Computed values

formula & space group & system & theory & remark & result \\
\hline
fully H-covered Si(111) (one terminal H per top Si) & - & N atom (in C9H24HfN3; bonded to 2 C and Hf; one of 3 alike) of the adsorbed product of the step Si-H* + Hf(NEtMe)4 → Si-Hf(NEtMe)3* + HNEtMe, coverage 0.87 per nm² & r²SCAN ΔSCF on r²SCAN+rVV10 geometries & its lab check passed, but had no case like this; the product may have lower forms & binding energy E$_{b}$ of the nitrogen 1s level with respect to the vacuum level of the surface without adsorbates (calibrated to one measured line) 402.97 eV \\
Ru2B3 & P63/mmc & - & RPBE + Boltzmann transport & the same calculation in r2SCAN missed its lab check & phonon-limited electrical resistivity along a at 295 K 4.60 μΩ·cm; phonon-limited electrical resistivity along c at 295 K 9.11 μΩ·cm; orientationally averaged phonon-limited resistivity at 295 K 5.51 μΩ·cm \\
OH-terminated wz-CoO(0001), 5.7 bridge-bonded OH per nm², a model for cobalt's native oxide & - & reaction H2 → H* + H*, 1.40 nm² cell & HSE06-D3(BJ)//r²SCAN+rVV10 & not checked against measurements & reaction energy from the separated reactants to the adsorbed products -0.23 eV \\
non-crystalline In–Ga–Zn oxide with [In]:[Ga]:[Zn] = 4:1:1 & - & O atom (bonded to 3 In; 3.99 Å from the defect) at interstitial H (charge +1; as a hydroxyl; nearest metals In at 2.3 Å, In at 2.6 Å, Zn at 2.6 Å, In at 2.6 Å and In at 2.8 Å) & DFT-r2SCAN & such values missed their lab check; a learned potential made the glass & ¹⁷O QCC (C_Q) 5.23 MHz; quadrupolar asymmetry parameter η$_{Q}$ 0.28 \\
gaseous BrNO⁻ & - & doublet, in loosely held pieces, anion of: nitrosyl bromide & ωB97X-D3(BJ) & - & zero-point energy 0.137 eV \\
amorphous InGaZnO4 of low density (5.24 g/cm³) & - & O atom (bonded to 2 Ga and 1 Zn; 3.89 Å from the defect) at interstitial H (charge -1; as a hydroxyl; nearest metals Zn at 2.3 Å, Zn at 2.6 Å, In at 2.9 Å, In at 3.0 Å and In at 3.3 Å) & DFT-r2SCAN & not checked against measurements; a learned potential made the glass; metals trap two of the electrons, and in HSE06 such forms are almost never as stable as charge +1; without the cell's charged background, about 0.2 eV higher per unit of positive charge; with the core hole its sign may differ & initial-state O 1s core-level binding energy shift relative to the O average in the defect-free film 0.44 eV; O 1s binding energy shift in the initial-state approximation, relative to the same atom without the defect 0.22 eV \\
thermal atomic layer deposition of Rh on Rh(111) using Rh(CH$_{2}$CHCH$_{2}$)$_{3}$, O$_{2}$ and H$_{2}$, pulsed in that order & - & doses: 10 Pa for 2 s then 100 Pa for 10 s then 100 Pa for 10 s, with 5 s purges & a mean-field microkinetic model on rev-vdW-DF2 (worse than guessing on published processes) & this model missed its lab check; depends on steps whose barriers are unknown; the model has no sink for the precursor's carbon, so any that stays limits growth; self-limited growth & net GPC (Rh, 100 °C) 0.44 atoms/nm²; net GPC (Rh, 200 °C) 1.3 atoms/nm²; net GPC (Rh, 300 °C) 1.3 atoms/nm²; net GPC (Rh, 400 °C) 1.3 atoms/nm² \\
non-crystalline In–Ga–Zn oxide with [In]:[Ga]:[Zn] = 2:1:2 & - & O atom (bonded to 1 In and 3 Zn at 1.91 to 2.15 Å), defect-free, quenched sample 3 & r²SCAN with semicore states & such values missed their lab check; a learned potential made the glass; the sign means little, as η is near 1 & ¹⁷O QCC (C_Q) 2.49 MHz \\
reaction 31 NiCp2(g) + 12 SiHCl3(g) + 167 H2(g) → Ni31Si12(s) + 155 C2H4(g) + 36 HCl(g) & - & - & r²SCAN+rVV10//rev-vdW-DF2 & this method missed its lab check, putting depositions too far uphill & electronic energy change of the reaction, ΔE -22.45 eV; thermodynamic driving force as ΔG of reaction at 200 °C, each gas at 1 bar -11.86 eV; thermodynamic driving force as ΔG of reaction at 300 °C, each gas at 1 bar -14.18 eV; thermodynamic driving force as ΔG of reaction at 400 °C, each gas at 1 bar -15.86 eV \\
amorphous Al2O3 with 7.2 OH per nm² & - & reaction O-H* + Ru(tmm)(CO)3 → O-Ru(CO)3(tmm·H)* (Ru(tmm)(CO)3 = tricarbonyl(trimethylenemethane)ruthenium) at a full inhibitor layer of aniline (bound by aniline + OH* → C6H6N* + H2O; 4.5 per nm²), less one molecule per cell,, 1.11 nm² cell, gas at 10 Pa & transition-state theory on r²SCAN+rVV10 & not checked against measurements; a surface atom is drawn up, over an unknown barrier; from a constrained structure, not a true saddle; one patch of a glass that a learned potential made; the final products' energy is unknown; the slab has a lower form; with estimated vibrations & log10 of the net rate per site in s⁻¹ at 150 °C, for this reaction in the absence of competing ones -39.9; log10 of the net rate per site in s⁻¹ at 250 °C, for this reaction in the absence of competing ones -32.6; log10 of the net rate per site in s⁻¹ at 350 °C, for this reaction in the absence of competing ones -27.6 \\
orthorhombic HfO$_{2}$ (hafnium oxide) & Pca2$_{1}$ & Mo atom occupying a Hf lattice site & DFT-HSE06 & less sure for a partly filled d or f shell; the host's gap may be too narrow & E(1+/2+) - E$_{VBM}$ 2.14 eV; E$_{CBM}$ - E(1+/2+) 3.94 eV; E(0/1+) - E$_{VBM}$ 2.55 eV; E$_{CBM}$ - E(0/1+) 3.53 eV; E(1-/0) - E$_{VBM}$ 3.94 eV; E$_{CBM}$ - E(1-/0) 2.13 eV \\
dissociative electron capture by gaseous WO$_{3}$ to give WO$_{2}$⁻ and atomic oxygen & - & - & CCSD(T)//ωB97X-D3(BJ) & not checked against measurements; spin-contaminated & thermodynamic threshold (T = 0 K) 4.05 eV \\
reaction Zr(N(CH3)2)* → Zr(CH3NCH2)* + H* on Si-terminated ZrSi2(021) (axes c < a < b) & - & - & rev-vdW-DF2 & this method missed its lab check; the barrier may be too low, as DFT didn't follow the whole path & activation energy (E$_{a}$) relative to the adsorbed reactant state 0.93 eV \\
α-quartz silica & - & Sn atom occupying a Si lattice site neighboring a C atom occupying an O lattice site, charge -1, spin 1/2, about C1 symmetry, nucleus: C with 1 Si at 1.78 Å and 1 Sn at 2.02 Å, part of the defect and with the most spin & r²SCAN on HSE06 geometries & - & site spin magnetisation (Voronoi-cell integration) 0.827 electrons \\
4H-SiC & P63mc & F on C's site, 4H polytype, hexagonal (h) C site, charge -1, F relaxed off the site & DFT-PBEsol & from a small supercell, whose images affect the defect strongly & smallest eigenvalue of the on-site force-constant matrix of F 2.9 eV/Å²; intermediate principal value of the onsite force-constant tensor Φ$_{ii}$ of the fluorine atom 5.3 eV/Å²; on-site IFC of F (stiffest axis) 20.1 eV/Å² \\
the gas-phase dissociative ionization e⁻ + SiF2(NH2)2 → SiF(NH2)2 + F⁺ + 2 e⁻ & - & - & ωB97M-V//ωB97X-D3(BJ) & not checked against measurements & thermodynamic threshold (T = 0 K) 24.54 eV \\